First-principles data

Compound & Space group & Functional & Mass per unit volume [g/cc] & ΔE vs. competing phases [meV atom⁻¹] & Cohesive energy (E$_{coh}$) [eV/atom] & Total density of states (TDOS) at E$_{F}$ [per eV per atom] \\
\hline
YZr5N4 & C2/m & r²SCAN & 6.59 & 76 & 6.71 & 0.37 \\